Calculated properties

[r2SCAN+rVV10] monoclinic YTlLiBr5 (space group C2/c): EFG Vzz (Y) = 2.60 ×10²¹ V/m², ηQ(Y) = 0.73
[DFT (r2SCAN)] tetragonal SnPd7Sb2Te2 (space group I4/mmm): Fermi-level DOS including spin-orbit effects = 0.37 per eV per atom